DFT results

1. ZrMoTe4 (space group P2/m): LDA electronic density of states near the Fermi level (within about 0.2 eV) 0.757 states/eV per atom
2. Ge2TiSbTe5 (space group P3m1): rev-vdW-DF2 enthalpy of formation -0.23 eV atom⁻¹
3. ordered WS1.5Se0.5, two-dimensional crystal: vdW-DF-cx (remark: doubtful) ionisation energy 5.43 eV
4. ordered Hf0.5Ti0.5O2 (space group P-4m2), at a pressure of 20 GPa: GW (G₀W₀@PBE) theoretical bandgap energy 4.00 eV; vs experiment: Hf0.5Ti0.5O2 (orthorhombic, Pbcn): optical gap = 3.42 eV (nanostructure, nanocrystalline sputtered film, allowed indirect transition, optical transmission)